Calculated properties

Formula, Space group, Case, Method, Remark, Result
HCN* on Co(0001), -, -, RPBE//rev-vdW-DF2, the same calculation in rev-vdW-DF2 missed its lab check on binding energies, harmonic free energy of adsorption at 10 Pa (200 °C) 0.21 eV; harmonic free energy of adsorption at 10 Pa (300 °C) 0.47 eV; harmonic free energy of adsorption at 10 Pa (400 °C) 0.72 eV
Mo at the coincidence interface of Ru(0001) with O-terminated α-quartz SiO2(0001), -, "most stable site, one solute atom per 0.82 nm², matched at 13:4 surface cells, rotated by 13.9°, SiO2 strained by -0.9% and -0.9%", r²SCAN, "an idealized interface, with no sites tried inside the SiO2", shortest Mo-O distance from the solute 2.06 Å; shortest Mo-Ru distance from the solute 2.55 Å; Bader charge of the Mo solute 1.21 e; Voronoi volume of the Mo solute 13.7 Å³
the gas-phase dissociative ionization e⁻ + SiEt(NMe2) → Si(NMe2) + C2H5⁺ + 2 e⁻, -, -, CCSD(T)//ωB97X-D3(BJ), not checked against measurements, thermochemical threshold energy at 0 K 10.97 eV
nitrogen substituting for oxygen in amorphous InGaZnO4 generated with a cooling rate of 270 K/ps, -, "at an O site originally bonded to Ga at 1.90 Å, Ga at 2.04 Å, In at 2.12 Å, In at 2.30 Å", DD-PBE0, "a learned potential made the glass; not checked against measurements, and a related check on crystals missed; a single hole may be bound too weakly; one site in one model", transition level below conduction band (+1/0) 0.66 eV; transition level below conduction band (0/-1) 1.31 eV; transition level above valence band (+1/0) 2.92 eV; transition level above valence band (0/-1) 2.27 eV
isolated S⁰–Zn⁰ atom pair, -, "lowest electronic state found, relative to the separate atoms", scalar-relativistic CCSD(T), not checked against measurements, interaction energy (0.5 Å apart) 932.9 eV; interaction energy (0.6 Å apart) 521.6 eV; interaction energy (0.7 Å apart) 288.4 eV; interaction energy (0.8 Å apart) 166.5 eV; interaction energy (0.9 Å apart) 101.0 eV; interaction energy (1 Å apart) 63.64 eV
PtAl, P2_13, 0.2 at.% excess Pt, PBEsol + dilute-defect thermodynamics, the same calculation in r2SCAN missed its lab check on diffusion in compounds; a lower path may exist, "effective activation energy at 300 °C of diffusion by the divacancy, formation plus migration 4.23 eV"
loss of H⁻ from WHCl4 on gas-phase electron attachment to leave neutral WCl4, -, -, r²SCAN-D4//ωB97X-D3(BJ), not checked against measurements, thermochemical threshold energy at 0 K 1.25 eV
first transition state in the aqueous cleavage of the Si-Si bond of Si(SiH3)2(OH)-SiH3 (a cluster model of silicon) by NH2O⁻, -, "3 further explicit waters, etchant at 1 mol/L, associative path; at this point: Si-O forms and H transfer", B3LYP-D4/C-PCM, -, Si-Si distance (bond to the leaving group) 2.345 Å; magnitude of the imaginary frequency 100 cm-1; Si-O distance (forming bond) 2.329 Å; angle between the forming bond and the bond to the leaving group 78 degrees
h-BN, P63/mmc, Gd on B's site, r²SCAN+rVV10, -, "distance from the Gd atom to its nearest neighbour, N (charge +1) 2.13 Å; displacement of the Gd atom from the lattice site (charge +1) 1.29 Å; distance from the Gd atom to its nearest neighbour, N (charge 0) 2.13 Å; displacement of the Gd atom from the lattice site (charge 0) 1.10 Å; distance from the Gd atom to its nearest neighbour, N (charge -1) 2.15 Å; displacement of the Gd atom from the lattice site (charge -1) 1.15 Å"
"W (110), bare", -, "reaction Mo(NtBu)2(NMe2)2 → Mo(NtBu)(NMe2)2* + NtBu* (Mo(NtBu)2(NMe2)2 = bis(tert-butylimido)bis(dimethylamido)molybdenum) at a full inhibitor layer of acetic acid (bound by AcOH → C2H3O2* + ½ H2; 7.4 per nm²), 1.48 nm² cell, gas at 10 Pa", transition-state theory on rev-vdW-DF2//r²SCAN+rVV10, "not checked against measurements; a surface atom is drawn up, over an unknown barrier; from a constrained structure, not a true saddle; the final products' energy is unknown; with estimated vibrations", "log10 of the net rate per site in s⁻¹, ignoring competing reactions (150 °C) -99.0; log10 of the net rate per site in s⁻¹, ignoring competing reactions (250 °C) -81.4; log10 of the net rate per site in s⁻¹, ignoring competing reactions (350 °C) -69.4"
Co interstitial inside the layer of free-standing monolayer 1T-PtSe2, -, -, dielectric-dependent range-separated hybrid r²SCAN, such values missed their lab check, transition level above valence band (0/-1) 1.67 eV; transition level below conduction band (0/-1) 0.81 eV; transition level relative to the vacuum level (0/-1) -4.78 eV
"NH2/NH-terminated amorphous Si3N4 (4.3 NH2/nm², 4.3 NH/nm²)", -, "reaction Ru(dmbd)(CO)3 → Ru(dmbd)(CO)2* + CO (Ru(dmbd)(CO)3 = tricarbonyl(2,3-dimethylbutadiene)ruthenium) at a full inhibitor layer of acetic acid (bound by AcOH + NH2* → C2H3O2* + NH3; 4.3 per nm²), less one molecule per cell,, 1.16 nm² cell, gas at 10 Pa", transition-state theory on HSE06-D3(BJ)//r²SCAN+rVV10, not checked against measurements; an unconfirmed saddle; its edge-sharing tetrahedra may be unusually reactive; one patch of a glass that a learned potential made; the slab has a lower form; with estimated vibrations, Arrhenius activation energy of the reaction from the adsorbed state (250 °C) 2.16 eV; log10 of the rate constant of the reaction from the adsorbed state in s⁻¹ (250 °C) -6.6; log10 of the reverse rate constant in s⁻¹ (250 °C) 4.8; log10 of the reaction probability per collision (250 °C) -18.2